Calculated properties

formula; system; theory; remark; result
defect complex V_O + 2 H near the heterointerface of an amorphous La2O3 film on amorphous SiO2; 6.0 Å from interface 1 on the amorphous SiO2 side; TASK; "one site in one model; one charge is only metastable; the same calculation in HSE06 missed its lab check"; transition level above valence band of amorphous La2O3 (+1/0) -1.94 eV
near-interfacial V_O in an amorphous La2O3/HfO2 bilayer, both layers amorphous; layer: amorphous HfO2, distance from interface 2: 2.2 Å, bonded atoms: 4 Hf; HISS; "one site in one model; the defect moves or rebonds away from this site; not converged with the cell's size; a lower structure may be missing; the same calculation in HSE06 missed its lab check"; transition level above valence band of amorphous La2O3 (+2/0) 4.14 eV